Computed values

With PW6B95-D3(BJ)//ωB97X-D3(BJ), we obtain for the protolytic elimination of HF from TaClF4 + HCl to form TaCl2F3 in the gas phase (remark: the same calculation in ωB97M-V missed its lab check on activation energies; the saddle lies below the separated products) a H(TS) − H(separated reactants) at 298 K on the singlet (S = 0) surface of 19.3 kJ mol⁻¹.
Calculations on the initially clean SrO-terminated tetragonal SrTiO3(001) slab with 2.5 HF per square nanometre adsorbed (1.21 nm² cell) with r2SCAN+rVV10 (remark: from a provisional projection) yield a mean ICOHP of the intact back bonds to Sr, Ti before the modification (surface O bonded to 1 H of the added atoms) of -2.01 eV and a mean ICOHP of the intact back bonds to Sr, Ti after the modification (surface O bonded to 1 H of the added atoms) of -1.24 eV.